amorphous In-Ga-Zn oxide (In:Ga:Zn = 2:1:3), O atom (bonded to 2 In and 2 Zn; 3.46 Å from the defect) at an O vacancy holding one H (charge -1; as H on metal; the missing O was bonded to 2 In and 2 Zn; nearest metals Zn at 1.7 Å, In at 1.8 Å, Zn at 2.0 Å, In at 2.4 Å and In at 3.5 Å) by r2SCAN (remark: not checked against measurements; a learned potential made the glass; it may ionize in a larger cell; metals trap two of the electrons, and in HSE06 such forms are almost never as stable as charge +1; without the cell's charged background, about 0.2 eV higher per unit of positive charge; with the core hole its sign may differ) → initial-state O 1s core-level binding energy shift relative to the O average in the defect-free film -0.62 eV, initial-state O 1s core-level binding energy shift relative to the same atom in the defect-free structure -0.15 eV
the reaction AlH3F* + ZrF3* → ZrHF3* + AlH2F* on Al-terminated D023-ZrAl3(110) by harmonic transition-state theory on RPBE//rev-vdW-DF2 → lg(kf/s⁻¹) at 200 °C, site-normalised, unit coverages 12.2, lg(kf/s⁻¹) at 300 °C, site-normalised, unit coverages 12.4, lg(kf/s⁻¹) at 400 °C, site-normalised, unit coverages 12.5, log10 of the reverse reaction rate per site in s⁻¹ at unit coverages and 300 °C 6.8
second transition state in the aqueous cleavage of the Si-Ge bond of Si(OH)2-Ge on an edge of a ten-atom cage cut from silicon and capped with H, as on a (100) face, with Si elsewhere (a cluster model of SiGe) by water, 3 further explicit waters, in pure water, associative path; at this point: Si-Ge breaks and H transfer by ωB97M-V/SMD//B3LYP-D4 → WBI of the Si–Ge bond to the leaving group 0.12, intrinsic atomic orbital partial charge on the central silicon atom 1.51 e, q_IAO(leaving Ge) -0.50 e
the aqueous cleavage of the Si-O bond of Si(C2H5)(CH3)2-OSiH3 (a cluster model of a silylated oxide or low-k film) by HF, 3 further explicit waters, etchant at 1 mol/L, direct path with no adduct by ωB97M-V/SMD//B3LYP-D4 (remark: this method missed its lab check) → ΔE_elec of the reactant complex vs. separated reactants -26.8 kJ mol⁻¹, transition-state electronic energy relative to separated reactants, Si-F bond making, Si-O scission and 4 H transfers 45.2 kJ mol⁻¹, product complex (PC) electronic energy relative to infinitely separated reactants -37.1 kJ mol⁻¹
amorphous 5:1:3 indium-gallium-zinc oxide, In atom (neighbours O at 2.03, 2.12, 2.20, 2.22 and 2.25 Å; nearest metal Zn at 3.14 Å; 2.03 Å from the defect) at an O vacancy with one H 2.4 Å away (charge 0; as H on metal; the missing O was bonded to 2 In, 1 Ga and 1 Zn; the metals nearest to the vacant site are In at 2.0 Å, In at 2.0 Å, In at 2.6 Å, In at 3.3 Å and Ga at 3.5 Å) by HSE06 on r2SCAN geometries (remark: a learned potential made the glass; the structure isn't a minimum in HSE06; it may ionize in a larger cell; this form is never the stable one in HSE06) → local s spin magnetization inside the PAW sphere 0.036 electrons, atomic p spin population (PAW sphere) 0.027 electrons, l = 2 spin population in the atom's PAW augmentation sphere 0.010 electrons
bare TiN(100), surface N atom (bonded to 5 Ti, and to Si of the adsorbate; level with the adsorbate-free surface's top heavy atom) beside intact adsorbed SiH3(NMe2), coverage 0.86 per nm² by r2SCAN on r2SCAN+rVV10 geometries → net Bader charge of the nitrogen atom in the ground state -2.03 e, atoms-in-molecules (AIM) charge on N with the core vacancy present and its charge counted -1.63 e
Sn-doped polar orthorhombic ZrO2 (Pca2₁) with Sn on 6.25% of cation sites, (001) layer biaxially strained by +2%, one Zr30Sn2O64 quasirandom cell, no configurational averaging by LDA (remark: not checked against measurements) → calculated bandgap (counting any defect levels) 3.56 eV
C2H5 adsorbed on Mo(110) precovered with 10.7 F per nm², 1.12 nm² cell by RPBE//rev-vdW-DF2 (remark: the same calculation in rev-vdW-DF2 missed its lab check on clean surfaces; the layer rearranges into a higher form than its reference, and a lower one may exist; the layer has a lower arrangement that the search missed) → formation energy w.r.t. CH4(g) + H2(g) 1.77 eV, change in adsorption energy relative to the clean surface (positive = weaker binding) 0.45 eV
amorphous 3:2:1 indium-gallium-zinc oxide, O atom (bonded to 4 In; 3.08 Å from the defect) at an O vacancy (charge 0; the missing O was bonded to 3 In and 1 Ga; nearest metals In at 1.9 Å, In at 2.1 Å, In at 2.4 Å, Ga at 2.4 Å and Ga at 3.7 Å) by LAK on r2SCAN geometries (remark: such values missed their lab check; a learned potential made the glass; it may ionize in a larger cell) → ¹⁷O quadrupole coupling constant (C_Q) -1.64 MHz
the gas-phase ligand exchange Sn(CH3)4 + BH3 → SnH(CH3)3 + BH2CH3 by CCSD(T)//ωB97X-D3(BJ) (remark: not checked against measurements) → ΔHr(T = 298 K) -22.6 kJ mol⁻¹
α-alumina (space group R-3c), defect pair of a substitutional Ca impurity at the Al site and a substitutional F impurity at the O site, charge -1, spin 1/2, about C1 symmetry, nucleus: Al with 5 O at 1.83 to 2.03 Å, with the most spin by PBEsol on HSE06 geometries (remark: this charge is never the stable one; the isotropic part lacks core polarization) → ²⁷Al isotropic hyperfine coupling constant 718 MHz, axial part b of the aluminum-27 hyperfine interaction (A∥ = A_iso + 2b) 25.1 MHz
Bi monomer on Au(111) by transition-state theory on PBEsol with r2SCAN+rVV10's prefactor (remark: the same calculation in r2SCAN+rVV10 missed its lab check on barriers; only a scale, as the barrier is under 3 kT) → per-path rate constant for hopping in the lowest-barrier direction at 400 °C 1.1e+11 s⁻¹